{"compound": "Ba2Zn4Bi3P", "space_group": "No. 21", "system": "under biaxial strain of -1.5% in the (001) plane", "method": "DFT (PBEsol)", "V/N [A^3/atom]": 25}